Computed values

According to PBE, a (111)-oriented surface of L12 Pd3Sn (4.7 Å slab) has a work function Φ of 4.9 eV.
According to PBE, a (110)-oriented surface of Y2Sc2InN5 [No. 139] (9.5 Å slab) has an EA of 3.0 eV.
At the LDA level, a (001)-oriented surface of Na2CuInP2 [No. 115] (14.2 Å slab) (remark: doubtful: it includes the strain energy of another functional's geometry) shows a surface energy of 0.4 J m-2.
At the AM05 level, a neutral Zn-on-Mn antisite in MnZnS2 [Cm] (32-atom cell) shows a net spin magnetic moment per cell of 5 μB and a highest spin moment of any atom of 4.370 μB.
At the PBE level, substitutional Al on the Ge site (AlGe) (site 1 of 2) in GeSi2N4 [No. 6] (substituted fraction x = 1/4) (remark: doubtful: the moment doesn't fit the electron count, so bands are partly filled on this k-mesh) shows a net spin magnetic moment per cell of 0.688 μB and a highest spin moment of any atom of 0.073 μB.
According to PBEsol, a (110)-oriented surface of rutile GeO2 (6.3 Å slab) has an EA of 6.4 eV.
According to PBE+D3(BJ), a neutral Te vacancy (VTe) in IrTe2 [No. 164] (27-site supercell) has an electronic density of states near the Fermi level (within about 0.4 eV) of 0.539 states/eV per atom.
According to PBEsol, the (0001) surface of hcp Y [P63/mmc] (11.1 Å film) has a surface energy of 1.1 J m-2.
At the PET-OMat-S (machine-learned potential) level, VNbCN [No. 156] shows an atomic volume of 10 Å³/atom.
At the PBEsol level, a (11-20)-oriented surface of PbGeCSi [No. 160] (3.8 Å slab) shows a valence band maximum below the vacuum level of 4.8 eV.
At the PET-MAD-S 1.6 (machine-learned potential) level, the (311) surface of Cu [Fm-3m] (8.5 Å film) shows a surface energy of 1.9 J m-2. As measured, Cu (fcc, Fm-3m) has a mean surface energy of 1.75 J/m².
According to PBEsol, a (001)-oriented surface of rock-salt MgO (8.4 Å slab) has a surface energy of 1.0 J m-2. Measurements on it find a surface energy of 1.2 J/m² ((001) face, extrapolated to 0 K, cleavage or contact angle).